{"compound": "hexagonal zirconium", "space_group": "P6₃/mmc, #194", "system": "vanadium diffusion by exchange with a vacancy, substitutional on the Zr site, paired with V_Zr", "method": "r2SCAN", "magnetic moment of V (in the lowest state) [μB]": 2.46, "relaxation volume (in the lowest state) [Å³]": -17.0, "shortest V-Zr distance (in the lowest state) [Å]": 3.03}
{"compound": "orthorhombic titanium monosilicide", "space_group": "Pnma, #62", "system": "vanadium substituting for silicon", "method": "RPBE on r2SCAN geometries", "magnetic moment of V [μB]": 0}
{"compound": "cubic nickel monoaluminide", "space_group": "Pm3̄m, #221", "system": "vanadium diffusion by exchange with a vacancy, substitutional on the Al site, paired with V_Al", "method": "PBEsol on r2SCAN geometries", "magnetic moment of V (at the transition state) [μB]": 0.78}
{"compound": "hexagonal tantalum disilicide", "space_group": "P6₂22, #180", "system": "interstitial vanadium diffusion", "method": "r2SCAN", "magnetic moment of V (at the transition state) [μB]": 0.57, "relaxation volume (at the transition state) [Å³]": 19.2, "shortest V-Si distance (at the transition state) [Å]": 2.27, "shortest V-Ta distance (at the transition state) [Å]": 2.51}